Computed values

* Mo4Ag in I4/m, #87: BEEF-vdW atomic volume 16.4 A^3/atom
* PbZn2O3 in Immm, #71: DFT-PBEsol atomic volume 12.5 A^3/atom
* Sr2UZnO6 in Fm-3m: DFT-PBEsol atomic volume 13.8 A^3/atom
* In2BP2As in Cm, #8: DFT (r2SCAN) atomic volume 21.0 A^3/atom
* PbAg2SnS4 in I222, #23, starting from the I222 structure, form 1: DFT-PBEsol atomic volume 22.7 A^3/atom
* Fe2NiPd in P4/mmm, #123: EAM (force field) atomic volume 12.5 A^3/atom
* Ta7Co6 in R-3m, #166, external pressure of 3 GPa: DFT-PBEsol atomic volume 13.7 A^3/atom
* WTi2Ge2Si4 in C2/m, #12: DFT-PBEsol atomic volume 14.3 A^3/atom